According to DFT (PBEsol), tetragonal TaCu2Al3 [P4/mmm] has an electronic density of states near the Fermi level (within about 0.2 eV) of 0.376 states/eV per atom, a polycrystalline shear modulus in the Voigt-Reuss-Hill approximation of 62.77 GPa, a modulus of elasticity (Hill average) of 164.4 GPa, an elastic constant C11 of 226.9 GPa, an elastic constant C12 of 98.70 GPa and an elastic constant C13 of 120.1 GPa.

At the TPSS level, trigonal GeV2C2Sn [P3m1] (remark: doubtful: the cells may be in different spin or electronic states, so their differences needn't come from the stated change) shows an electronic density of states near the Fermi level (within about 0.2 eV) of 0.831 states/eV per atom, a DOS spin polarization near EF of -33.60 % and a maximum local spin moment of 1.714 μ_B.

At the WC level, tetragonal Pt2CuAl [P4/mmm] shows an electronic density of states near the Fermi level (within about 0.2 eV) of 0.186 states/eV per atom and a mean magnitude of the group velocity on the Fermi surface of 5.935 10⁵ m/s.

At the SCAN+rVV10 level, tetragonal YNiGa2Al4 [P4/mmm] shows an electronic density of states near the Fermi level (within about 0.2 eV) of 0.182 states/eV per atom.

According to MS-PBEl, hexagonal Ta4Ru3 [P6/mmm] has an electronic density of states near the Fermi level (within about 0.2 eV) of 1.421 states/eV per atom.

At the HSEsol level, orthorhombic Zr2Co2Ag [Immm] shows an electronic density of states near the Fermi level (within about 0.2 eV) of 0.436 states/eV per atom, a DOS spin polarization near EF of -7.74 % and a maximum local spin moment of 1.402 μ_B.

At the DFT (r2SCAN) level, Y2AlSi3 [Imm2] shows an electronic density of states near the Fermi level (within about 0.2 eV) of 0.375 states/eV per atom, an orientationally averaged unscreened plasma frequency of 4.348 eV and a ρ0λ averaged over transport directions of 17.68 10⁻¹⁶ Ω m².

At the DFT (PBEsol) level, RhNi2Co3 [P4/mmm] shows an electronic density of states near the Fermi level (within about 0.2 eV) of 1.326 states/eV per atom, a DOS spin polarization near EF of -54.57 %, a polycrystalline shear modulus in the Voigt-Reuss-Hill approximation of 120.5 GPa, a modulus of elasticity (Hill average) of 308.9 GPa, an elastic constant C11 of 432.1 GPa and an elastic constant C12 of 100.9 GPa.

According to r²SCAN+SOC, monoclinic In2Cu [C2/c] has an electronic density of states near the Fermi level (within about 0.2 eV) of 0.310 states/eV per atom.

According to DFT (r2SCAN), hexagonal LuCuSi [P6_3mc] (+3% biaxial strain in the (0001) plane, other dimensions held) has an electronic density of states near the Fermi level (within about 0.2 eV) of 0.151 states/eV per atom, a strain energy of 26.25 meV atom⁻¹ and an average in-plane normal stress (+ tensile, − compressive) of 7.600 GPa.

At the DFT-LDA level, tetragonal MnNb2Rh3 [P4/mmm] (remark: not the ground state) shows an electronic density of states near the Fermi level (within about 0.2 eV) of 0.938 states/eV per atom, a DOS spin polarization near EF of 13.84 % and a maximum local spin moment of 3.525 μ_B.

According to DFT-LDA, A15 V3Al (+1.5% uniaxial strain along [110]) has an electronic density of states near the Fermi level (within about 0.2 eV) of 1.603 states/eV per atom and a maximum local spin moment of 0.000 μ_B.

At the DFT (PBEsol) level, AgSbSe [C2/m] (on the lattice of AgSbTe) shows an electronic density of states near the Fermi level (within about 0.2 eV) of 0.305 states/eV per atom.

According to r²SCAN+rVV10, orthorhombic InAl2P3 [Immm] has an electronic density of states near the Fermi level (within about 0.2 eV) of 0.392 states/eV per atom.

At the vdW-DF-cx level, ZnIn2 [I4/mcm] shows an electronic density of states near the Fermi level (within about 0.2 eV) of 0.374 states/eV per atom.

At the hybrid DFT (HSE06) level, monoclinic Pt3GeSi2 [Cm] (on the lattice of Pt3PdSi2) shows an electronic density of states near the Fermi level (within about 0.2 eV) of 0.284 states/eV per atom.

At the WC level, tetragonal Sc2S [P4/nmm] (+0.75% biaxial strain in the (100) plane) shows an electronic density of states near the Fermi level (within about 0.2 eV) of 0.828 states/eV per atom.

According to optB86b-vdW, trigonal MgSn2Se2Te [P3m1] has an electronic density of states near the Fermi level (within about 0.2 eV) of 0.021 states/eV per atom.

According to DFT (PBEsol), rhombohedral Ca2Cu3Si [R-3m] has an electronic density of states near the Fermi level (within about 0.2 eV) of 0.440 states/eV per atom, a polycrystalline shear modulus in the Voigt-Reuss-Hill approximation of 41.72 GPa, a modulus of elasticity (Hill average) of 106.7 GPa, an elastic constant C11 of 141.0 GPa, an elastic constant C12 of 50.05 GPa and an elastic constant C13 of 50.99 GPa.

According to hybrid DFT (HSE06), hexagonal BaLa [P-6m2] has an electronic density of states near the Fermi level (within about 0.2 eV) of 1.693 states/eV per atom, a polycrystalline shear modulus in the Voigt-Reuss-Hill approximation of 5.53 GPa, a modulus of elasticity (Hill average) of 14.79 GPa, an elastic constant C11 of 23.56 GPa, an elastic constant C12 of 17.68 GPa and an elastic constant C13 of 5.51 GPa.

According to DFT-LDA, delafossite PtCoO2 (at 5 GPa) has an electronic density of states near the Fermi level (within about 0.2 eV) of 0.157 states/eV per atom and a mean magnitude of the group velocity on the Fermi surface of 6.532 10⁵ m/s.

According to WC, trigonal MgHg2SSe2 [P3m1] has an electronic density of states near the Fermi level (within about 0.2 eV) of 0.418 states/eV per atom.

According to DFT (r2SCAN), tetragonal MoRh [P4/mmm] has an electronic density of states near the Fermi level (within about 0.2 eV) of 0.506 states/eV per atom, a mean magnitude of the group velocity on the Fermi surface of 7.372 10⁵ m/s, an orientationally averaged unscreened plasma frequency of 7.484 eV, a Drude plasma frequency for light polarized in the basal plane of 7.667 eV, a ħω_p,c of 7.104 eV and a ρ0λ averaged over transport directions of 7.281 10⁻¹⁶ Ω m².

According to rev-vdW-DF2, cubic ruthenium aluminide [P2_13] has an electronic density of states near the Fermi level (within about 0.2 eV) of 0.780 states/eV per atom.

According to DFT-LDA, Cu2Al3 [P-3m1] has an electronic density of states near the Fermi level (within about 0.2 eV) of 0.267 states/eV per atom.

According to rev-vdW-DF2, hexagonal ZrPdIn [P6_3/mmc] has an electronic density of states near the Fermi level (within about 0.2 eV) of 0.530 states/eV per atom.

At the WC level, AgPt [P4/nmm] shows an electronic density of states near the Fermi level (within about 0.2 eV) of 0.869 states/eV per atom and a mean magnitude of the group velocity on the Fermi surface of 4.067 10⁵ m/s.

According to optB88-vdW, rhombohedral BaMoF6 [R-3] has an electronic density of states near the Fermi level (within about 0.2 eV) of 0.985 states/eV per atom, a DOS spin polarization near EF of 100 % and a maximum local spin moment of 1.707 μ_B.

According to hybrid DFT (HSE06), tetragonal ZrTiSb [P4/nmm] has an electronic density of states near the Fermi level (within about 0.2 eV) of 0.482 states/eV per atom.

According to vdW-DF-cx, BaSrCaFeSe6 [F-43m] has an electronic density of states near the Fermi level (within about 0.2 eV) of 0.853 states/eV per atom, a DOS spin polarization near EF of -43.66 % and a maximum local spin moment of 2.058 μ_B.

According to optB86b-vdW, delta-tungsten mononitride has an electronic density of states near the Fermi level (within about 0.2 eV) of 0.510 states/eV per atom and a mean magnitude of the group velocity on the Fermi surface of 7.138 10⁵ m/s.

According to hybrid DFT (HSE06), tetragonal YHfZn4 [P4/mmm] (on the lattice of YHfCu4) has an electronic density of states near the Fermi level (within about 0.2 eV) of 0.584 states/eV per atom.